First-principles data

crystal & system & theory & remark & ΔE$_{B}$(Ni 2p3/2) relative to the substrate line [eV] & initial-state contribution to the Ni 2p3/2 core-level shift relative to the substrate peak [eV] & final-state component of the Ni 2p3/2 CLS (referenced to the substrate line) [eV] \\
\hline
NiSi(010) (clean surface, Pnma indexing, b = shortest axis) & surface Ni atom (bonded to 4 Si, and to Cl of the adsorbate; 0.1 Å above the adsorbate-free surface's top heavy atom; one of 2 alike) beside reacted MoCl5 (split into Cl4Mo (on Ni and Si) and Cl (on Si)), coverage 0.89 per nm² & r²SCAN ΔSCF on r²SCAN+rVV10 geometries & its lab check passed, but had no case like this; the thin slab distorts; the surface is metastable, as it has a lower form; other products may be lower & -0.94 & -0.96 & 0.02 \\